At the r2SCAN molecular dynamics level, the recoil ejection of NH2 from the surface of AlN(10-10) slab whose top Al atoms each carry one NH2 and whose top N atoms each carry one H (5.448 eV center-of-mass recoil of NH2 along the outward normal, with its N atom 0.77 Å below the highest atom and 1 N-Al bond to the substrate, cell area 0.93 nm², T = 0 K, one trajectory) shows a rise of the NH2 (at 6.89 fs) of 0.53 Å, a rise of the NH2 (at 14.95 fs) of 1.04 Å, a rise of the NH2 (at 25.42 fs) of 1.55 Å, a rise of the NH2 (at 38.92 fs) of 2.04 Å, a rise of the NH2 (at 55.42 fs) of 2.53 Å and a rise of the NH2 (at 73.42 fs) of 3.01 Å.